{"formula": "CoSi2(110), Co/Si-terminated: cyclo[CH(SiCl2)CHCHCHCH]* → cyclo[CH(SiCl)CHCHCHCH]* + Cl*", "xc": "harmonic transition-state theory on optB88-vdW//rev-vdW-DF2", "remark": "the same calculation in rev-vdW-DF2 missed its lab check on barriers", "log10 kf(200 °C) in s⁻¹": 10.5, "log10 kf(300 °C) in s⁻¹": 11.0, "log10 kf(400 °C) in s⁻¹": 11.4, "log10 of the reverse rate coefficient in s⁻¹ per surface site at 300 °C, for unit coverages of the reacting species": 13.1}
{"formula": "Fe–Xe pair (neutral atoms, isolated)", "case": "lowest electronic state found, interaction energy divided by the bare nuclear Coulomb repulsion", "xc": "scalar-relativistic r2SCAN", "remark": "not checked against measurements", "ratio of the interatomic potential to the unscreened nuclear Coulomb repulsion at 0.7 Å": 0.0230, "ratio of the interatomic potential to the unscreened nuclear Coulomb repulsion at 0.8 Å": 0.0163, "ratio of the interatomic potential to the unscreened nuclear Coulomb repulsion at 0.9 Å": 0.0116, "ratio of the interatomic potential to the unscreened nuclear Coulomb repulsion at 1 Å": 0.00803, "ratio of the interatomic potential to the unscreened nuclear Coulomb repulsion at 1.1 Å": 0.00568, "ratio of the interatomic potential to the unscreened nuclear Coulomb repulsion at 1.2 Å": 0.00415}
{"formula": "monoclinic HfO2(-111) ALD starting surface with 2.3 terminal hydroxyls and 2.3 bridging hydroxyls (OH) per nm²", "case": "reaction O-H* + WF6 → O-WF5* + HF (first ligand exchange), 1.31 nm² slab cell", "xc": "ωB97M-V//r2SCAN+rVV10", "remark": "not checked against measurements; other bonds change too", "energy of adsorption before reaction, with negative values for bound states [eV]": -2.86, "energy of reaction between isolated reactants and isolated products [eV]": -2.36, "energy of reaction from isolated reactants to adsorbed products, before any product desorbs [eV]": -2.21}
{"formula": "P21/c Hf0.5Zr0.5O2 with 6.25% of the cations replaced by La, charge-balanced by O vacancies at 1.56% site concentration", "case": "zero stress, one Hf15Zr15La2O63 special quasirandom structure (SQS)", "xc": "r²SCAN", "remark": "not checked against measurements", "mean electronic dielectric constant": 4.68}
{"formula": "Zr", "sg": "P63/mmc, No. 194", "case": "La solute atom at an Zr lattice site near the I2 SF on (0001)", "xc": "RPBE on r2SCAN geometries", "remark": "not checked against measurements", "segregation energy at the site closest to the fault plane (negative = bound) [eV]": -0.205}
{"formula": "amorphous SiO2 with 4.1 OH groups/nm²", "case": "C atom (in a molecule with no bond to the surface; bonded to H and 2 C; one of 5 alike) of intact adsorbed SiPh(OMe)3, surface coverage 0.69 nm⁻²", "xc": "PBEsol ΔSCF on r2SCAN+rVV10 geometries", "remark": "not checked against measurements; one small patch, and a learned potential made the glass; the surface is metastable, as it has a lower form", "core-level C 1s binding-energy shift (relative to C bonded to H and 2 C in gaseous SiPh(OMe)3, 1.39 and 1.39 Å from its heavy neighbours) [eV]": -0.63}
{"formula": "gas-phase reaction TiCl(OiPr)3 → Ti(OiPr)3 + Cl", "xc": "a collision-limit estimate on PBE0-D3(BJ)", "remark": "not checked against measurements", "upper-limit estimate of log10(k∞ / s⁻¹) at T = 200 °C": -28.6, "upper-limit estimate of log10(k∞ / s⁻¹) at T = 300 °C": -20.4, "upper-limit estimate of log10(k∞ / s⁻¹) at T = 400 °C": -14.7}
{"formula": "surface reaction between RhCl(CO)2* and BH2* giving Rh(CO)2* and BH2Cl* on rhodium (211)", "xc": "harmonic transition-state theory on RPBE//rev-vdW-DF2", "common logarithm of the rate constant of the forward reaction in s⁻¹ per site, at 200 °C and unit coverages": 4.3, "common logarithm of the rate constant of the forward reaction in s⁻¹ per site, at 300 °C and unit coverages": 5.8, "common logarithm of the rate constant of the forward reaction in s⁻¹ per site, at 400 °C and unit coverages": 6.8, "log10 of the reverse rate coefficient in s⁻¹ per surface site at 300 °C, for unit coverages of the reacting species": 7.8}
{"formula": "Si–Si bond cleavage in the silicon cluster model SiH3-SiH3 by NH2O⁻ in aqueous solution", "case": "3 further explicit waters, etchant at 1 mol/L", "xc": "ωB97M-V/SMD//B3LYP-D4", "remark": "this method missed its lab check", "ΔE_elec of the reactant complex vs. separated reactants [kJ mol⁻¹]": -32.2, "E_elec(PC) rel. to isolated reactants [kJ mol⁻¹]": -133.6}
{"formula": "decomposition of adsorbed CC(C)O to adsorbed CCO and adsorbed atomic carbon on the Mo(321) surface", "xc": "optB88-vdW//rev-vdW-DF2", "remark": "the same calculation in rev-vdW-DF2 missed its lab check", "forward barrier Ea,fwd, referenced to the adsorbed reactant [eV]": 1.03}
{"formula": "InGaZnO4", "sg": "P2/m, No. 10", "case": "substitutional W on the In site adjacent to a missing In atom, Ga and Zn ordered in rows, charge +1, spin 1/2, on the In site with 6 O at a mean 2.19 Å and the In site with 6 O at a mean 2.19 Å, about C1 symmetry, nucleus: In with 6 O at 2.13 to 2.24 Å, 5.06 Å from the atom with the most spin", "xc": "DD-PBE0 on HSE06 geometries", "remark": "the isotropic part lacks core polarization", "Fermi contact hyperfine parameter a of ¹¹⁵In [MHz]": -4.75, "axial component of the ¹¹⁵In hyperfine tensor, (A∥ − a_iso)/2 [MHz]": 0.26}
{"formula": "LaAu2", "sg": "P6/mmm", "case": "r2SCAN structure", "xc": "LAK + Boltzmann transport with a constant mean free path", "remark": "the same calculation in r2SCAN missed its lab check; the lattice has imaginary phonons at 295 K in one or more functionals", "initial slope dρ_H/dB of the ordinary Hall resistivity for B ∥ a at 295 K (negative if electron-like) [×10⁻¹⁰ m³/C]": 0.753, "ordinary Hall resistivity per unit field ρH/B at 295 K for weak B along c (negative for electron-like conduction) [×10⁻¹⁰ m³/C]": 0.755, "ordinary Hall coefficient R0 in the weak-field limit at 295 K, averaged over directions (negative for electron-like carriers) [×10⁻¹⁰ m³/C]": 0.754}
{"formula": "wurtzite AlN", "case": "missing Al atom, charge 0, spin 3/2, about C3v symmetry, nucleus: Al with 4 N at 1.89 to 1.91 Å, 5.94 Å from the atom with the most spin", "xc": "r2SCAN on HSE06 geometries", "remark": "the isotropic part lacks core polarization", "²⁷Al Fermi contact coupling A_iso [MHz]": 1.14, "²⁷Al anisotropic hyperfine constant b (A∥ = a + 2b) [MHz]": 0.13}
{"formula": "gaseous AsI", "case": "name: arsenic monoiodide", "xc": "ωB97M-V//ωB97X-D3(BJ)", "positive-ion energy change on relaxing from the neutral's geometry [eV]": -0.09, "E(anion, optimized) − E(anion, neutral geometry) [eV]": -0.12}
{"formula": "wurtzite ZnO", "sg": "P63mc", "case": "F on O's site next to a vacancy of Zn, charge 0, spin 1/2, about C1 symmetry, nucleus: Zn with 4 O at 1.93 to 2.01 Å, 2.01 Å from the atom with the most spin", "xc": "r2SCAN on HSE06 geometries", "CQ(⁶⁷Zn) [MHz]": 10.2, "atomic spin population (Voronoi partitioning) [electrons]": 0.014}
{"formula": "wurtzite Al0.75Sc0.25N(0001) capacitor with short-circuited W(110) electrodes", "case": "single-domain ordered alloy film of 8 cation planes, less abundant cation in zigzag chains, atomically sharp contacts to bcc tungsten strained to the film", "xc": "LDA on r2SCAN+rVV10 geometries", "remark": "the same calculation in HSE06 missed its lab check; the electrode is strained by up to 6.7%", "electron injection barrier at the electrode from which the polarization points away [eV]": 1.09, "n-type Schottky barrier with polarisation pointing towards the interface [eV]": 1.90, "Φp (P pointing away from the interface) [eV]": 2.54, "p-type Schottky barrier with polarisation pointing towards the interface [eV]": 1.73}
{"formula": "gas-phase ligand-exchange reaction SiH2I2 + AlH3 → SiH3I + AlH2I", "xc": "transition-state theory with Eckart tunneling on CCSD(T)//ωB97X-D3(BJ)", "remark": "not checked against measurements; overstated, as the saddle lies below the reactants; its basis overbinds saddles with such heavy atoms, so the barrier is probably too low", "log10 k_HPL at 100 °C (k in cm³/molecule/s)": -14.3, "log10 k_HPL at 200 °C (k in cm³/molecule/s)": -14.1, "log10 k_HPL at 300 °C (k in cm³/molecule/s)": -14.0, "log10 k_HPL at 400 °C (k in cm³/molecule/s)": -13.9}
{"formula": "reaction Zn(hfac)* → Zn* + hfac* on Ru(0001)", "case": "hfac: hexafluoroacetylacetonate", "xc": "harmonic transition-state theory on optB88-vdW//rev-vdW-DF2", "remark": "the same calculation in rev-vdW-DF2 missed its lab check on barriers; the saddle has no imaginary mode on a rigid slab; an earlier saddle may be higher", "log10 kf(200 °C) in s⁻¹": 11.8, "log10 kf(300 °C) in s⁻¹": 12.0, "log10 kf(400 °C) in s⁻¹": 12.1, "log10 of the reverse rate coefficient in s⁻¹ per surface site at 300 °C, for unit coverages of the reacting species": 10.9}
{"formula": "porous methylated silica glass (SiCOH) containing two CH3 groups per three Si (modeled by Si27C18O45H54)", "case": "one CO2 molecule, in the limiting constriction of one cell, whose centre lies 2.25 Å from the nearest atom of the undistorted network, shortest contact 2.63 Å for O···H", "xc": "r2SCAN on r2SCAN+rVV10 geometries", "remark": "not checked against measurements; the glass is a bond-switching model; the gas only turns or shifts at the saddle; the top is approximate, as no saddle converged", "activation energy of permeability (peak of the lowest-barrier path across the glass, gas-phase reference) [eV]": -0.04, "Ea for diffusion (highest transition state on the easiest route through the glass vs. the most stable site) [eV]": 0.19}
{"formula": "hydroxylated bixbyite In2O3(111) surface with 3.4 bridging OH/nm²", "case": "band of the Mo-Cl stretch of Cl bonded to Mo (mixed with the skeletal bend at Mo bonded to Cl and three O; one mode per cell) at the reacting site after the step O-H* + MoO2Cl2 → O-MoO2Cl* + HCl, lateral cell size 1.8 nm²", "xc": "GGA-PBEsol", "remark": "the product may have lower forms", "mean length of the bonds involved in the stretch [Å]": 2.258}
{"formula": "BuOH adsorbed on W(110), with half a layer of O in threefold hollows (2×1)", "case": "coverage 0.88 per nm², intact", "xc": "r2SCAN+rVV10", "Bader net charge on the adsorbed molecule or its fragments [e]": 0.06, "adsorbate-induced work function change [eV]": -0.97}
{"formula": "otherwise H-passivated GaN(0001) slab in which one Si replaces the nearest like top-layer atom not bonded to the reactive site", "case": "reaction NH2* + H* → NH3(g) (recombinative desorption) at two neighbouring top atoms (Ga-NH2 and Ga-H), H-covered to 0.75 monolayer, 1.05 nm² periodic surface cell", "xc": "RPBE//r2SCAN+rVV10", "remark": "r2SCAN+rVV10 missed its lab check on barriers; a higher saddle may lie on the way; the surface rearranged as it relaxed", "activation energy barrier (Ea) [eV]": 1.58, "reverse activation energy from the adsorbed products [eV]": 0.52, "effective energy barrier including the desorption step (largest climb from any state to any later state) [eV]": 1.97}
{"formula": "transition state for MoO2Br2 + cyclo[CH2SiH2CH2SiH2] → MoO2(CH2SiH2CH2SiH2Br)Br in the gas phase", "case": "singlet path; second reactant: a molecular model of a carbosilane ring of two Si; surface modeled: a low-k organosilicate", "xc": "ωB97X-D3(BJ)", "Si···Br separation in the nascent bond [Å]": 2.75, "Mayer bond index for the forming Si-Br bond": 0.40}
{"formula": "amorphous phase of In-Ga-Zn-O with 2:1:1 cation stoichiometry", "case": "O atom (neighbours Ga at 1.85 Å (which has 5 O), In at 2.08 Å (6 O), In at 2.13 Å (6 O)), melt-quench model no. 2, without defects, 1 eV smearing, energy calibration from the experimental ZnO peak position", "xc": "r2SCAN with half a core hole", "remark": "such values missed their lab check; a learned potential made the glass", "O K-edge onset energy (σ = 0.25 Mb) [eV]": 532.04, "O K-edge XAS intensity-weighted average energy (IWAE, 528–548 eV) [eV]": 539.27, "O K-edge XAS peak position (1st of 4 peaks) [eV]": 533.6, "O K-edge NEXAFS peak energy (2nd peak out of 4) [eV]": 536.5, "energy of the 3rd of 4 peaks in the O K-edge XAS spectrum [eV]": 538.7, "O K-edge XAS peak position (4th of 4 peaks) [eV]": 540.8}
{"formula": "HfO2 + 6.25 at.% Ti (cation basis), orthorhombic Pbca, antipolar", "case": "epitaxially strained to the (001) plane of the polar phase at -1% biaxial strain, in its own lowest-energy orientation, single Hf30Ti2O64 SQS", "xc": "LDA", "remark": "not checked against measurements", "energy difference from the polar Pca2_1 film, E − E_film(Pca2_1) [meV per formula unit]": -22.4}
{"formula": "IrAl", "sg": "Pm-3m, No. 221", "case": "freestanding (110) thin film (t = 0.64 nm), 3-atomic-layer-thick film", "xc": "RPBE on rescaled r2SCAN geometries", "g(EF), electronic density of states per atom at the Fermi level [states/(eV atom)]": 0.575}
{"formula": "pristine RuAl(110)", "case": "S atom (in C2H5S; bonded to C, and to 2 Ru of the surface) of reacted EtSH (split into C2H5S (on Ru) and H (on Ru)), surface coverage 1.00 nm⁻²", "xc": "PBEsol ΔSCF on r2SCAN+rVV10 geometries", "remark": "not checked against measurements; other products may be lower", "core-level S 2p3/2 binding-energy shift (relative to S bonded to H and C in gaseous EtSH, after adding the adsorbate-free surface's work function) [eV]": -2.06}
{"formula": "wurtzite GaN", "sg": "P63mc, No. 186", "case": "W interstitial defect", "xc": "r2SCAN with HSE06 band edges", "remark": "a lower state may be missing; spin-orbit coupling matters here, and is left out; less sure for a partly filled d or f shell; the host's gap may be too narrow", "transition level ε(0/+2) measured from the VBM [eV]": 2.66, "transition level ε(0/+2) measured down from the CBM [eV]": 0.55}
{"formula": "ligand exchange reaction [Ga(H2O)6]³⁺ + H2PO2⁻ → [Ga(H2PO2)(H2O)5]²⁺ + H2O in water", "case": "ligand, in any protonation state: hypophosphite", "xc": "r2SCAN-D4/SMD//B3LYP-D4 with no outer waters", "remark": "the same calculation in ωB97M-V/SMD missed its lab check; the method's mean absolute error on like measurements is 8.8 log units", "base-10 logarithm of the binding constant K at 25 °C": 13.0}
{"formula": "Si0.5Ge0.5(100)-2×1 with 1 ML of H (one on every dimer atom)", "case": "surface Ge atom (bonded to 2 H and 2 Ge; 0.1 Å above the adsorbate-free surface's top heavy atom) beside reacted H2O2 (split into 2 × OH (on Si)), surface coverage 0.82 nm⁻²", "xc": "HSE06 ΔSCF on r2SCAN+rVV10 geometries", "remark": "one random arrangement of the alloy; a 3p hole stands in for the 3d one; other products may be lower", "Ge 3d5/2 core-level binding energy (CLBE, from the surface's pre-adsorption vacuum level, aligned to one measured peak) [eV]": 34.28, "XPS chemical shift of Ge 3d5/2 from the substrate component [eV]": 0.59}
{"formula": "otherwise clean Si0.75Ge0.25(001)-2×1", "case": "reaction Cl* + H* → HCl(g) (recombinative desorption) at neighbouring atoms of two dimers in one row (Si-Cl and Si-H), 2.41 nm² slab cell", "xc": "RPBE//r2SCAN+rVV10", "remark": "r2SCAN+rVV10 missed its lab check on barriers; no saddle was found; one random arrangement of the alloy", "activation energy barrier (Ea) [eV]": 2.09}
{"formula": "oxygen occupying an interior nitrogen site in suspended monolayer WSi2N4", "xc": "dielectric-dependent range-separated hybrid r2SCAN", "remark": "one charge is never the lowest in HSE06 (negative U); such values missed their lab check", "transition level ε(0/+1) measured from the VBM [eV]": 2.16, "transition level ε(0/+1) measured down from the CBM [eV]": 1.10, "ε(+1/0) vs. vacuum [eV]": -3.63, "transition level ε(−1/0) measured from the VBM [eV]": 2.28, "transition level ε(−1/0) measured down from the CBM [eV]": 0.98, "ε(0/-1) vs. vacuum [eV]": -3.51}